Formula, Case, Method, Hirshfeld partial charge on gallium [e], Hirshfeld charge of each terminal hydrogen attached directly to the central gallium [e], Hirshfeld charge on the acetonitrile ligand [e]
gaseous GaH3(NCMe), name: (acetonitrile)trihydridogallium, ωB97X-D3(BJ), 0.23, -0.15, 0.24